Calculated properties

* YCu<sub>3</sub>O<sub>4</sub>(110) slab in Pm-3n: DFT (r2SCAN) hydrogen adsorption energy calculated with the r²SCAN functional -1.50 eV